Compound & Space group & System & Method & Closest Hf···Hf contact [angstrom] & Closest Hf···Ru contact [angstrom] & Closest Ru···Ru contact [angstrom] \\
\hline
hexagonal Ru & P6$_{3}$/mmc, #194 & random substitution of ruthenium by hafnium, concentration of 3.1 per 100 host sites & DFT (PBEsol) & 2.81 & 2.60 & 2.54 \\